First-principles data

r2SCAN+rVV10 run on InBPSb [R3m], -1.5% biaxial strain in the (0001) plane finished: volume per atom = 21.2 Å^3/atom